DFT results

1. amorphous ternary oxide containing indium and zinc in a mole ratio of 2 to 1, O atom (bonded to 4 In; 2.82 Å from the defect) at an O vacancy holding one H (charge -1; as H on metal; the missing O was bonded to 3 In; nearest metals In at 1.7 Å, In at 1.9 Å, In at 2.2 Å, In at 3.3 Å and In at 3.7 Å): r²SCAN (remark: not checked against measurements; a learned potential made the glass; it may ionize in a larger cell; metals trap two of the electrons, and in HSE06 such forms are almost never as stable as charge +1; without the cell's charged background, about 0.2 eV higher per unit of positive charge; with the core hole its sign may differ) initial-state O 1s core-level binding energy shift relative to the O average in the defect-free film 0.20 eV, defect-induced initial-state shift in the O 1s binding energy of the same atom -0.08 eV
2. Ti$_{2}$AlN (P6$_{3}$/mmc), interstitial iridium diffusion: r²SCAN Ir magnetic moment at the saddle point 0 μB, transition-state relaxation volume 13.5 Å^3, d$_{min}$(Ir-Al) at the TS 2.27 Å, d$_{min}$(Ir-Ti) at the TS 2.52 Å